Computed values

Q: What does PBEsol on r2SCAN geometries give for Sb impurity in Al (aluminium) (Fm-3m, #225) (remark: the same calculation in r2SCAN missed its lab check on differences between solutes)?
A: The activation energy for vacancy-mediated diffusion at equilibrium, referenced to the most stable site is 1.03 eV.

Q: What does DFT (r2SCAN) give for dissolved Fe in Zr (P63/mmc) (remark: this method missed its lab check on differences between solutes)?
A: The activation energy for vacancy-mediated diffusion at equilibrium, referenced to the most stable site is 3.12 eV.